First-principles data

Task: estimate the DFT-PBEsol result for trigonal ordered HgMn$_3$S$_{3.5}$Se$_{0.5}$ (No. 156) (remark: not the ground state).
Answer: net magnetic moment 1.9 μB per atom

Task: estimate the DFT-r2SCAN result for orthorhombic Co2 Mo3 Pt3 (No. 25) (+4.5% shear strain between [001] and [100]).
Answer: net magnetic moment 0.4 μB per atom

Q: What does DFT-r2SCAN give for tetragonal Au4 Ni3 (No. 139) (spins ferromagnetic)?
A: The net magnetic moment is 0.2 μB per atom.

Task: estimate the DFT-r2SCAN result for triclinic Co4 Ni2 Pd5 Pt1 (No. 1) (P1 order with 40% unlike pairs).
Answer: net magnetic moment 1.0 μB per atom

Task: estimate the AM05 result for orthorhombic Cu1 K1 S3 U1 (No. 63) (+0.5% uniaxial strain along [001]).
Answer: net magnetic moment 0.3 μB per atom

Q: What does DFT-HSE06 give for trigonal Mo1 Nb1 Se1 Te3 (No. 156)?
A: The net magnetic moment is 0.2 μB per atom.

Task: estimate the DFT-PBEsol result for Mg2GdCu (I4/mmm) (on the lattice of Mg2GdAg).
Answer: net magnetic moment 0.0 μB per atom

Q: What does DFT-PBEsol give for tetragonal Cr1 Ga5 Y1 (No. 123) (spins alternating (100) planes)?
A: The net magnetic moment is 0.0 μB per atom.